Computed values

Task: estimate the LDA result for Ti2I3Br3 in Pm.
Answer: largest spin moment on one atom 0.002 μB

Task: estimate the GGA-PBE result for SnCrAgS$_{4}$ in P2/m, No. 10.
Answer: largest spin moment on one atom 3.167 μB

Task: estimate the GGA-PBE result for Ga$_{3}$Mn$_{2}$Ca in Cmcm, No. 63.
Answer: largest spin moment on one atom 2.710 μB

Q: What does r²SCAN give for VNi$_{3}$AsO$_{8}$ in C2/m, No. 12?
A: The largest spin moment on one atom is 1.680 μB.